formula	case	method	remark	result
bare rutile GeO2(110)	ordered monolayer of the alcohol C4H10O (R-OH → RO* + H*, R = butyl, H* on a surface anion), 2.8 molecules per nm², 1 per cell	rev-vdW-DF2	sensitive to the slab's thickness	number of gauche bonds in the tails 0 per cell; mean number of bonds to the surface 1 per molecule; bond length from the molecule's O to the surface's Ge 1.86 Å
clean TiC(100) surface	ordered monolayer of the carboxylic acid C9H18O2 (R-COOH → RCOO* + ½ H2, R = octyl), 1-molecule cell, 5.36 molecules/nm²	rev-vdW-DF2	-	number of gauche bonds in the tails 0 per cell; mean number of bonds to the surface 2 per molecule; mean bond length from the molecule's O to the surface's Ti 2.06 Å
pristine (110) surface of rutile SnO2	ordered monolayer of the carboxylic acid C7H5F9O2 (R-COOH → RCOO* + H*, R = 1H,1H,2H,2H-perfluorohexyl, H* on a surface anion), 2-molecule cell, 3.11 molecules/nm²	rev-vdW-DF2	sensitive to the slab's thickness	number of gauche bonds in the tails 0 per cell; mean number of bonds to the surface 1.5 per molecule; mean bond length from the molecule's O to the surface's Sn 2.17 Å
clean NiAl(110) surface	ordered monolayer of the phosphonic acid C10H6F17O3P (R-PO(OH)2 → RPO3H* + ½ H2, R = 1H,1H,2H,2H-perfluorodecyl), 2-molecule cell, 3.46 molecules/nm²	rev-vdW-DF2	-	number of gauche bonds in the tails 0 per cell; mean number of bonds to the surface 2 per molecule; mean bond length from the molecule's O to the surface's Al 1.90 Å